rev-vdW-DF2 with HSE06 band edges predicts that zinc at the silicon position (Zn_Si) in hafnium(IV) silicate (HfSiO4) (space group I41/amd) (with the pure elements as reservoirs) (remark: not checked against measurements) has a defect formation energy at mid-gap of 5.84 eV and a thermodynamically stable charge state at EF = E_VBM + Eg/2 of -2 e.

rev-vdW-DF2 with HSE06 band edges gives cobalt at the aluminum position (Co_Al) in GaAl7N8 (gallium aluminum nitride) (space group Cm) (an ordered alloy, on the 2a site with 4 N neighbours at a mean 1.90 Å, with the pure elements as reservoirs) (remark: not checked against measurements) a defect formation energy at mid-gap of 4.99 eV and a thermodynamically stable charge state at EF = E_VBM + Eg/2 of -1 e.

rev-vdW-DF2 with HSE06 band edges gives lithium at the cadmium position (Li_Cd) in wurtzite cadmium monosulfide (with the pure elements as reservoirs) (remark: not checked against measurements) a defect formation energy at mid-gap of -0.43 eV and a thermodynamically stable charge state at EF = E_VBM + Eg/2 of -1 e.

rev-vdW-DF2 with HSE06 band edges gives a substitutional lanthanum impurity (La_Si) in c-elemental silicon (with the pure elements as reservoirs) (remark: not converged with the cell's size; not checked against measurements) a defect formation energy at mid-gap of 2.39 eV and a thermodynamically stable charge state at EF = E_VBM + Eg/2 of 0.00 e.

r2SCAN with HSE06 band edges gives magnesium at the yttrium position (Mg_Y) in YAl3N4 (yttrium aluminum nitride) (space group Cm) (an ordered alloy, with the pure elements as reservoirs) (remark: not checked against measurements) a defect formation energy at mid-gap of 0.93 eV and a thermodynamically stable charge state at EF = E_VBM + Eg/2 of -1 e.

HSE predicts that interstitial Cu in B-Nb2O5 (space group C2/c) (with the pure elements as reservoirs) (remark: a lower state may be missing; not checked against measurements) has a defect formation energy at mid-gap of -0.66 eV, a thermodynamically stable charge state at EF = E_VBM + Eg/2 of 2 e, a defect formation energy of the +4 charge state for EF at the valence band edge of -6.01 eV, a defect formation energy of the +3 charge state for EF at the valence band edge of -5.83 eV, a defect formation energy of the +2 charge state for EF at the valence band edge of -4.83 eV and a defect formation energy of the +1 charge state for EF at the valence band edge of -2.24 eV.

r2SCAN with HSE06 band edges predicts that niobium at the cerium position (Nb_Ce) in ceria (ceric oxide) (with the pure elements as reservoirs) (remark: not checked against measurements) has a defect formation energy at mid-gap of 1.95 eV and a thermodynamically stable charge state at EF = E_VBM + Eg/2 of 1 e.

HSE gives barium at the tungsten position (Ba_W) in 2H-tungsten(IV) selenide (with the pure elements as reservoirs) (remark: a hybrid suits this metal reservoir poorly; not checked against measurements) a defect formation energy at mid-gap of 4.97 eV, a thermodynamically stable charge state at EF = E_VBM + Eg/2 of -1 e, a defect formation energy of the -1 charge state for EF at the valence band edge of 5.73 eV and a defect formation energy of the -2 charge state for EF at the valence band edge of 6.77 eV.

r2SCAN with HSE06 band edges gives iron in an interstitial position (Fe_i) in ScAl7N8 (scandium aluminum nitride) (space group Cm) (an ordered alloy, with the pure elements as reservoirs) (remark: a lower state may be missing; not checked against measurements) a defect formation energy at mid-gap of 4.62 eV and a thermodynamically stable charge state at EF = E_VBM + Eg/2 of 1 e.

rev-vdW-DF2 with HSE06 band edges predicts that iridium at the indium position (Ir_In) in zinc-blende indium monophosphide (space group F-43m) (with the pure elements as reservoirs) (remark: not checked against measurements) has a defect formation energy at mid-gap of 1.61 eV and a thermodynamically stable charge state at EF = E_VBM + Eg/2 of 0.00 e.

r2SCAN with HSE06 band edges predicts that antimony at the lead position (Sb_Pb) in tetragonal perovskite lead(II) titanate (with the pure elements as reservoirs) (remark: not checked against measurements) has a defect formation energy at mid-gap of 0.29 eV and a thermodynamically stable charge state at EF = E_VBM + Eg/2 of 1 e.

rev-vdW-DF2 with HSE06 band edges gives oxygen at the selenium position (O_Se) in zinc-blende ZnSe (with the pure elements as reservoirs) (remark: not checked against measurements) a defect formation energy at mid-gap of -0.90 eV and a thermodynamically stable charge state at EF = E_VBM + Eg/2 of 0.00 e.

rev-vdW-DF2 with HSE06 band edges predicts that boron in an interstitial position (B_i) in GeAsSe (space group Pnna) (with the pure elements as reservoirs) (remark: a lower state may be missing; the guest may have taken a host atom's site; not checked against measurements) has a defect formation energy at mid-gap of 1.42 eV and a thermodynamically stable charge state at EF = E_VBM + Eg/2 of 1 e.

rev-vdW-DF2 with HSE06 band edges gives a substitutional arsenic impurity (As_C) in carbon (C) (space group Fd-3m) (with the pure elements as reservoirs) (remark: not converged with the cell's size; not checked against measurements) a defect formation energy at mid-gap of 8.71 eV and a thermodynamically stable charge state at EF = E_VBM + Eg/2 of 1 e.

rev-vdW-DF2 with HSE06 band edges predicts that ruthenium in an interstitial position (Ru_i) in GeSi3 (space group P-4m2) (an ordered alloy, with the pure elements as reservoirs) (remark: a lower state may be missing; not checked against measurements) has a defect formation energy at mid-gap of 1.99 eV and a thermodynamically stable charge state at EF = E_VBM + Eg/2 of 0.00 e.

rev-vdW-DF2 with HSE06 band edges predicts that nickel in an interstitial position (Ni_i) in rock-salt magnesium monoxide (with the pure elements as reservoirs) (remark: a lower state may be missing; not checked against measurements) has a defect formation energy at mid-gap of 7.62 eV and a thermodynamically stable charge state at EF = E_VBM + Eg/2 of 1 e.

r2SCAN with HSE06 band edges gives calcium at the dysprosium position (Ca_Dy) in dysprosium sesquioxide (Dy2O3) (space group Ia-3) (on the 8a site with 6 O neighbours at a mean 2.28 Å, with the pure elements as reservoirs) (remark: the guest's 4f shell is frozen; not checked against measurements) a defect formation energy at mid-gap of 2.37 eV and a thermodynamically stable charge state at EF = E_VBM + Eg/2 of -1 e.

r2SCAN+rVV10 with HSE06 band edges gives sodium in an interstitial position (Na_i) in 2H-tungsten(IV) sulfide (with the pure elements as reservoirs) (remark: a lower state may be missing; not checked against measurements) a defect formation energy at mid-gap of -0.22 eV and a thermodynamically stable charge state at EF = E_VBM + Eg/2 of 1 e.

HSE gives titanium at the gallium position (Ti_Ga) in CuAu-I AlGaAs2 (an ordered alloy, with the pure elements as reservoirs) (remark: a hybrid suits this metal reservoir poorly; not checked against measurements) a defect formation energy at mid-gap of 0.29 eV, a thermodynamically stable charge state at EF = E_VBM + Eg/2 of 0.00 e, a defect formation energy of the +1 charge state for EF at the valence band edge of -0.16 eV, a defect formation energy of the 0 charge state for EF at the valence band edge of 0.29 eV and a defect formation energy of the -1 charge state for EF at the valence band edge of 1.73 eV.

HSE gives magnesium at the titanium position (Mg_Ti) in tetragonal perovskite barium metatitanate (with the pure elements as reservoirs) (remark: the perfect host is probably unstable at 0 K; a hybrid suits this metal reservoir poorly; not checked against measurements) a defect formation energy at mid-gap of 3.76 eV, a thermodynamically stable charge state at EF = E_VBM + Eg/2 of -2 e, a defect formation energy of the +1 charge state for EF at the valence band edge of 5.68 eV and a defect formation energy of the -2 charge state for EF at the valence band edge of 7.13 eV.

r2SCAN with HSE06 band edges predicts that cadmium at the gallium position (Cd_Ga) in beta-gallium sesquioxide (space group C2/m) (on the 4i site with 6 O neighbours at a mean 2.00 Å, with the pure elements as reservoirs) (remark: not checked against measurements) has a defect formation energy at mid-gap of 3.67 eV and a thermodynamically stable charge state at EF = E_VBM + Eg/2 of -1 e.

r2SCAN with HSE06 band edges predicts that silicon at the oxygen position (Si_O) in Y3Al5O12 garnet (with the pure elements as reservoirs) (remark: an unsure finite-size correction; not checked against measurements) has a defect formation energy at mid-gap of 7.77 eV and a thermodynamically stable charge state at EF = E_VBM + Eg/2 of 4 e.

r2SCAN with HSE06 band edges gives zirconium at the silicon position (Zr_Si) in beta-trisilicon tetranitride (with the pure elements as reservoirs) (remark: not checked against measurements) a defect formation energy at mid-gap of 0.81 eV and a thermodynamically stable charge state at EF = E_VBM + Eg/2 of 0.00 e.

rev-vdW-DF2 with HSE06 band edges predicts that zirconium at the copper position (Zr_Cu) in cuprite red copper oxide (with the pure elements as reservoirs) (remark: not checked against measurements) has a defect formation energy at mid-gap of -2.03 eV and a thermodynamically stable charge state at EF = E_VBM + Eg/2 of 1 e.